According to harmonic transition-state theory on RPBE//rev-vdW-DF2, the reaction Ru(C2H5)Cp(CO)* → RuCp(CO)* + C2H5* on Ru(10-15) (remark: the barrier may be far too high, as the path may not begin at the reactant's lowest pose) has a log10 k_f(200 °C) in s⁻¹ of 7.6, a log10 k_f(300 °C) in s⁻¹ of 8.7, a log10 k_f(400 °C) in s⁻¹ of 9.4 and a log10 of the reverse rate constant in s⁻¹ at 300 °C, per site at unit coverages of 1.7. At the harmonic transition-state theory on optB88-vdW//rev-vdW-DF2 level, the dissociation of adsorbed SiH3N(CH3)2 into adsorbed SiH2N(CH3)2 and H on Mo(110) (remark: the same calculation in rev-vdW-DF2 missed its lab check on barriers; it probably has a faster way to split) shows a log10 k_f(200 °C) in s⁻¹ of 12.8, a log10 k_f(300 °C) in s⁻¹ of 12.9, a log10 k_f(400 °C) in s⁻¹ of 12.9, a log10 of the reverse rate constant in s⁻¹ at 300 °C, per site at unit coverages of 9.7 and a reactive sticking coefficient at 300 °C (log10) of 0.0.